{"compound": "GeSe (amorphous)", "system": "reaction Ge-Ge + H2S → Ge-SH + H-Ge of one molecule with one Ge-Ge bond, at one 2.59 Å bond picked for a low transition state, with the attacked Ge bonded to 3 Se and 1 Ge, and the leaving Ge to 2 Se and 2 Ge at angles of 95°, 100° and 168° to the bond, with the molecule beside it, before it reacts", "method": "r2SCAN+rVV10", "remark": "a learned potential made the glass", "partial charge of the attacked germanium from Bader analysis [e]": 0.69, "Bader charge q(Ge) of the leaving atom [e]": 0.56, "partial charge (Bader) on the molecule's S [e]": 0.04, "QTAIM charge of the transferred H atom [e]": 0.00}